Calculated properties

According to SCAN, Ag2In2S3Se [C2, #5] (remark: doubtful: it includes the strain energy of another functional's geometry) has an energy of formation of -0.5 eV/atom.
At the rSCAN level, VZrCN [R3m] shows a density of states within about 0.2 eV of the Fermi level of 0.437 states/eV per atom and a mean Fermi velocity of 4.088 10⁵ m/s.